{"compound": "rock-salt magnesium monoxide", "system": "B-on-Mg substitution neighboring a vacant O site (B(Mg)–Va(O)), charge +1", "method": "r²SCAN", "remark": "such values missed their lab check, which had only other elements; the frozen core may make Mg's shifts 10 to 20% too large", "Mg 2p core-electron binding energy shift ΔCEBE referenced to defect-free bulk (initial-state model, mean of 2 atoms at a distance of 2.1 Å from the defect centre) [eV]": 0.71, "Mg 2p core-electron binding energy shift ΔCEBE referenced to defect-free bulk (initial-state model, mean of 2 atoms at a distance of 2.5 Å from the defect centre) [eV]": 0.48, "initial-state chemical shift of the magnesium 2p binding energy for one atom 3.0 Å from the centre of the defect, referenced to the perfect lattice [eV]": 0.67, "initial-state chemical shift of the magnesium 2p binding energy for one atom 3.1 Å from the centre of the defect, referenced to the perfect lattice [eV]": 0.73, "Mg 2p core-electron binding energy shift ΔCEBE referenced to defect-free bulk (initial-state model, mean of 2 atoms at a distance of 4.3 Å from the defect centre) [eV]": 0.70}